DFT results

| compound | space group | theory | E_f [eV atom⁻¹] |
|---|---|---|---|
| HgZnSSe | R3m | PET-OMAD-S (machine-learned potential) | -0.42 |
| PdNiGeSi | Pm, #6 | SevenNet-0 (machine-learned potential) | -0.46 |